First-principles data

When a gain peak (mostly the antisymmetric deformation of CH3 bonded to Si) in the infrared difference spectrum (after less before, reacting groups only, field normal to the surface, 20 cm-1 line width) of the step O-H* + SiMe3(OMe) → O-SiMe2(OMe)* + CH4 on α-cristobalite SiO2(101) with a single-silanol density of 4.9 nm⁻² (cell area 1.6 nm²) is calculated with r2SCAN+rVV10 (remark: not checked against measurements; the product may have lower forms), the infrared intensity gained (per cell, as that of one line of the same height) is 6.0 km/mol.
When a surface Hf atom (bonded to 5 O and H; 0.9 Å below the adsorbate-free surface's top heavy atom; one of 2 alike) beside reacted GeH4 (split into GeH3 (on O) and H (on Hf)) on bare monoclinic HfO2(001) (coverage 0.95 per nm²) is calculated with PBEsol ΔSCF on r2SCAN+rVV10 geometries (remark: its lab check passed, but had no case like this; the surface is metastable, as it has a lower form; its calibration, in a metal, may not carry over; other products may be lower; less sure for a transition metal in a compound), the core-level Hf 4f7/2 binding energy (from the vacuum level of the adsorbate-free surface, calibrated to one measured line) is 21.76 eV.